{"formula": "B on Si's site with added H near the interface of pseudomorphic Si0.75Ge0.25 on Si(001)", "case": "7.6 Å into the Si0.75Ge0.25 from interface 1", "xc": "HISS", "remark": "one site in one model; the passivant doesn't stay bonded at the defect; not checked against measurements", "E_b(H) at constant q = -1 (vs. free H atom, E_b > 0 means bound) [eV]": 0.17}
{"formula": "an O dangling bond (backed by three Hf) with added H near the interface of amorphous HfO2 on monolayer WS2", "case": "1.5 Å into the amorphous HfO2 from interface 2", "xc": "HSE06+D3(BJ)", "remark": "one site in one model; a lower structure may be missing; not checked against measurements", "E_b(H) at constant q = 0 (vs. free H atom, E_b > 0 means bound) [eV]": 5.00, "energy released on binding a free H atom, Fermi level at the middle of the monolayer WS2 band gap [eV]": 3.90, "E_bind (free H atom reference, >0 = bound), E_F = E_CBM of single-layer WS2 [eV]": 2.86}
{"formula": "N on O's site with added H near the interface of amorphous HfO2 on amorphous In3GaZn2O8", "case": "0.5 Å into the amorphous In3GaZn2O8 from interface 1", "xc": "DFT-HSE06", "remark": "one site in one model; includes a wider rearrangement of the stack; its depth differs with its charge; the passivant doesn't stay bonded at the defect; a nearby site is lower; a lower state of another sort isn't counted; not checked against measurements", "E_b(H) at constant q = +4 (vs. free H atom, E_b > 0 means bound) [eV]": 3.47}
{"formula": "H-treated OSi2≡Si dangling bond near the interface of the Al2O3/SiO2 bilayer on Si(001)", "case": "0.6 Å into the Si from interface 1, the upper (001) face of Si against SiO2", "xc": "DFT-r2SCAN", "remark": "one site in one model; a lower structure may be missing; the same calculation in HSE06 missed its lab check", "E_b(H) at constant q = 0 (vs. free H atom, E_b > 0 means bound) [eV]": 3.65, "E_bind (isolated H atom reference, E_F = E_VBM(Si), > 0 if bound) [eV]": 3.65, "E_b vs. free H atom (E_F at Si midgap, positive if bound) [eV]": 3.65, "energy gained on binding a free hydrogen atom when the Fermi level lies at the conduction band minimum of silicon [eV]": 3.65}
{"formula": "N replacing O, with added H, close to the interface of the a-SiO2/a-InGaZnO4 heterostructure, model no. 2", "case": "1.5 Å into the amorphous InGaZnO4 from interface 1", "xc": "DFT-r2SCAN", "remark": "one site in one model; includes a wider rearrangement of the stack; a lower state of another sort isn't counted; an unsure charge correction; the passivant doesn't stay bonded at the defect; not checked against measurements", "E_b(H) at constant q = +5 (vs. free H atom, E_b > 0 means bound) [eV]": 3.47}
{"formula": "V_O–H complex near the Al2O3/Al0.25Ga0.75N(0001) interface", "case": "0.8 Å into the amorphous Al2O3 from interface 1, the Ga face, (0001), of Al0.25Ga0.75N against Al2O3", "xc": "DFT-HSE06", "remark": "one site in one model; a nearby site is lower; a lower state of another sort isn't counted; a lower structure may be missing; the passivant doesn't stay bonded at the defect; not checked against measurements", "E_b(H) at constant q = +2 (vs. free H atom, E_b > 0 means bound) [eV]": 1.67, "binding energy of H in the p-type limit (E_F at the Al0.25Ga0.75N VBM, free-atom reference, positive if bound) [eV]": 3.88}
{"formula": "(V_O + H) near the interface of amorphous SiO2 with overlying monoclinic HfO2(001)", "case": "5.9 Å into the monoclinic HfO2 from interface 1", "xc": "DFT-HSE06", "remark": "one site in one model; not checked against measurements", "E_b(H) at constant q = +1 (vs. free H atom, E_b > 0 means bound) [eV]": 3.77, "E_b(H) at constant q = 0 (vs. free H atom, E_b > 0 means bound) [eV]": 2.57, "binding energy (positive if bound) relative to a free H atom (Fermi level at mid-gap of monoclinic HfO2) [eV]": 3.04}
{"formula": "substitutional N on an O site with added H near the amorphous Al2O3/amorphous InGaZnO4 interface", "case": "2.7 Å into the amorphous InGaZnO4 from interface 2", "xc": "HISS", "remark": "one site in one model; includes a wider rearrangement of the stack; the passivant doesn't stay bonded at the defect; an unsure charge correction; its depth differs with its charge; not checked against measurements", "E_b(H) at constant q = +2 (vs. free H atom, E_b > 0 means bound) [eV]": 3.52}
{"formula": "substitutional C on an O site with added H near the amorphous Al2O3/amorphous InGaZn4O7 interface", "case": "6.6 Å into the amorphous InGaZn4O7 from interface 1", "xc": "HISS", "remark": "one site in one model; includes a wider rearrangement of the stack; not checked against measurements", "E_b(H) at constant q = +3 (vs. free H atom, E_b > 0 means bound) [eV]": 3.63}
{"formula": "Zn on Ga's site with added H near the interface of Al2O3 on GaN(0001)", "case": "3.4 Å into the GaN from interface 1, the Ga face, (0001), of GaN against Al2O3", "xc": "DFT-HSE06", "remark": "one site in one model; not checked against measurements", "E_b(H) at constant q = 0 (vs. free H atom, E_b > 0 means bound) [eV]": 3.90, "binding energy of H in the p-type limit (E_F at the GaN VBM, free-atom reference, positive if bound) [eV]": 3.90, "H removal energy referenced to the free atom at E_F = (E_c + E_v)/2 of GaN (positive if bound) [eV]": 2.64, "hydrogen binding energy referenced to the isolated atom in the n-type limit (Fermi energy at the CBM of GaN, positive if favorable) [eV]": 1.03}
{"formula": "an O dangling bond (backed by two Hf) with added H near the interface of amorphous HfO2 on monolayer MoS2", "case": "1.4 Å into the amorphous HfO2 from interface 2", "xc": "HISS", "remark": "one site in one model; a lower structure may be missing; not checked against measurements", "E_b(H) at constant q = 0 (vs. free H atom, E_b > 0 means bound) [eV]": 5.39, "E_bind (free H atom reference, >0 = bound), E_F = E_VBM of single-layer MoS2 [eV]": 5.06, "energy released on binding a free H atom, Fermi level at the middle of the monolayer MoS2 band gap [eV]": 4.84, "E_bind (free H atom reference, >0 = bound), E_F = E_CBM of single-layer MoS2 [eV]": 3.77}
{"formula": "O vacancy with added H near the interface of Hf0.5Zr0.5O2/SiO2 on Si(001)", "case": "0.1 Å into the amorphous Hf0.5Zr0.5O2 from interface 2, the first interface of SiO2 with Hf0.5Zr0.5O2", "xc": "DFT-r2SCAN", "remark": "one site in one model; the defect moves or rebonds away from this site; includes a wider rearrangement of the stack; not checked against measurements", "E_b(H) at constant q = +1 (vs. free H atom, E_b > 0 means bound) [eV]": 2.44}
{"formula": "Si on Ga's site with added H near the interface of Si3N4 on the polar faces of GaN", "case": "3.3 Å into the GaN from interface 1, the Ga face, (0001), of GaN against Si3N4", "xc": "DFT-r2SCAN", "remark": "one site in one model; the passivant doesn't stay bonded at the defect; not checked against measurements", "binding energy of H in the p-type limit (E_F at the GaN VBM, free-atom reference, positive if bound) [eV]": 2.80, "H removal energy referenced to the free atom at E_F = (E_c + E_v)/2 of GaN (positive if bound) [eV]": 1.62}
{"formula": "P on Si's site with added H near the interface of HfO2/SiO2 on Si(001)", "case": "7.2 Å into the Si from interface 1, the upper (001) face of Si against SiO2", "xc": "HISS", "remark": "one site in one model; the passivant doesn't stay bonded at the defect; not checked against measurements", "E_bind (isolated H atom reference, E_F = E_VBM(Si), > 0 if bound) [eV]": 1.21, "E_b vs. free H atom (E_F at Si midgap, positive if bound) [eV]": 0.89, "energy gained on binding a free hydrogen atom when the Fermi level lies at the conduction band minimum of silicon [eV]": 1.60}
{"formula": "an N vacancy with added H near the interface of HfO2 on GaN(0001)", "case": "1.5 Å into the GaN from interface 1, the Ga face, (0001), of GaN against HfO2", "xc": "DFT-r2SCAN", "remark": "one site in one model; the defect moves or rebonds away from this site; includes a wider rearrangement of the stack; its depth differs with its charge; not checked against measurements", "hydrogen binding energy referenced to the isolated atom in the n-type limit (Fermi energy at the CBM of GaN, positive if favorable) [eV]": 1.09}
{"formula": "an O dangling bond (backed by one Si) with added H near the interface of amorphous SiO2 on monolayer MoS2", "case": "0.8 Å into the amorphous SiO2 from interface 2", "xc": "r2SCAN+rVV10", "remark": "one site in one model; a lower structure may be missing; the same calculation in HSE06 missed its lab check", "energy released on binding a free H atom, Fermi level at the middle of the monolayer MoS2 band gap [eV]": 4.68, "E_bind (free H atom reference, >0 = bound), E_F = E_CBM of single-layer MoS2 [eV]": 3.82}